r2SCAN run on ruthenium [P6_3/mmc], Ti on one Ru site paired with F displaced from the center of a second, vacant Ru site, 96-site cell, d_pair = 3.44 Å, site-to-site distance 3.79 Å, 2 host neighbors in common, CN(F–Ru) = 3 finished: change in relaxation volume upon pair formation = -0.1 Å³, maximum host-atom displacement = 0.06 Å, Ti Bader charge = 1.42 e, shortest Ti-Ru interatomic distance = 2.65 Å, distance of the titanium atom from its nominal lattice position = 0.01 Å, F Bader charge = -0.68 e
DD-RSH-CAM run on InAl3P4 [P-43m], B on In's site, an ordered alloy finished: only stable charge state = 0.00 e
r2SCAN run on molybdenum at the coincidence-lattice interface of rhodium (111) with the nitrogen-terminated (111) face of TiN, ground-state solute site, one solute per 1.00 nm² of interface, lattice-matched at 16:13 surface cells with a 13.9° twist, TiN strained by -0.4% and -0.4% (remark: an idealized interface, with no sites tried inside the TiN) finished: distance from the Mo solute to the nearest N atom = 2.07 Å, distance from the Mo solute to the nearest Rh atom = 2.61 Å, QTAIM charge of the Mo solute = 1.39 e, magnetic moment of the Mo solute (Hirshfeld) = 0.00 μ_B, Voronoi polyhedral volume of the Mo solute atom = 12.2 Å³
HSE06 on r2SCAN geometries run on InGaZnO4 (R3m) containing 1.4×10²¹ cm⁻³ of Te_In defects (11.1% of In sites), crystalline, separate Ga and Zn layers, periodic dopants (q = 0, site sym. m), undoped r2SCAN cell, w/o SOC (remark: this method missed its lab check; another form is close in energy, and other methods may prefer it) finished: EF − EV = 4.224 eV, shift of the absorption edge to higher energy = 1.242 eV, electron optical mass = 0.489 m0, unscreened plasma frequency = 1.96 eV
DD-PBE0 on HSE06 geometries run on cubic yttria, Bi on the Y site, charge +1, spin 1/2, on the Y site with 6 O at a mean 2.28 Å, about S6 symmetry, nucleus: Bi with 6 O at 2.25 to 2.26 Å, part of the defect and with the most spin (remark: this charge is never the stable one) finished: atomic spin population (Voronoi partitioning) = 0.184 electrons
ωB97X-D3(BJ) run on the gas-phase protolysis Ti(CH3O)F3 + CH3OH → Ti(CH3O)2F2 + HF finished: ΔS‡ (298 K, 1 bar, singlet path, vs. separated reactants) = -160.2 J/(mol K), zero-point energy correction to the activation enthalpy from separated reactants (singlet pathway) = -4.4 kJ/mol
PBEsol on r2SCAN geometries run on substitutional Ti on the Ru site in amorphous Ru46W28N26, site average (remark: not checked against measurements; a learned potential made the glass; some hops don't start from their lowest state; some hops differ from the host atom's; only 2 sites gave a value; sites were chosen for an easy hop of the host's atom) finished: E_bind to an adjacent Ru vacancy (> 0 for attraction) = 0.31 eV
HSE06 run on diamond cubic silicon [Fd-3m], pair made of a substitutional Pt dopant and a substitutional Sn dopant, charge +1, spin 1/2, about Cs symmetry, nucleus: Si with 4 Si at 2.35 Å, 3.76 Å from the atom with the most spin, mean of 2 alike (remark: the isotropic part lacks core polarization) finished: ²⁹Si Fermi contact term = -16.2 MHz, ²⁹Si anisotropic hyperfine parameter b (with A∥ = a + 2b) = -4.07 MHz
r2SCAN on HSE06 geometries run on α-aluminum oxide, Ni at an interstitial site, charge +2, spin 1, about S6 symmetry, nucleus: O with 4 Al at 1.85 to 1.99 Å, 4.62 Å from the atom with the most spin, mean of 6 alike finished: ¹⁷O nuclear quadrupole coupling e²Qq/h = 2.30 MHz, atomic spin population (Voronoi partitioning) = 0.003 electrons
r2SCAN run on trinickel silicide [Pm-3m], I at an interstitial site, another low site, I takes a site of Si and pushes that atom out, I next to 11 Ni, one Si atom moved from its own site to a site of Ni, host Ni displaced off the lattice sites, 0.20 Å from the nearest ideal Si site finished: shortest I-Ni interatomic distance = 2.27 Å, I displacement from the center of the nearest Ni vacancy = 2.6 Å
DD-PBE0 on HSE06 geometries run on wurtzite aluminum nitride, pair made of Sc on the Al site and Zr on the Al site, charge 0, spin 1/2, about C1 symmetry, nucleus: Al with 4 N at 1.88 to 1.89 Å, 5.31 Å from the atom with the most spin finished: ²⁷Al quadrupolar coupling constant = 1.63 MHz, atomic spin population (Voronoi partitioning) = 0.004 electrons
HSE06//r2SCAN+rVV10 run on Ge(111), with one Cl on each top Ge atom, after adsorbing 2.4 O per nm², reaction H2O(g) → O(surface) + H2(g), 1.25 nm² cell (remark: r2SCAN+rVV10 missed its lab check on metals; a rebuilt layer, which a real surface needn't reach) finished: avg. reaction energy, zero to current coverage = 0.91 eV